added hydrogen atom in amorphous MoN, in one cell, at the highest saddle of the easiest endless path, with nearby atoms Mo 1.70, Mo 1.76, Mo 1.78, N 1.92 Å away; r²SCAN (remark: a learned potential made the glass); imaginary vibrational frequency of H in the fixed host (lowest of three modes) 554 cm⁻¹; vibrational frequency of H in the fixed host (middle of three modes) 1720 cm⁻¹; vibrational frequency of H in the fixed host (highest of three modes) 2086 cm⁻¹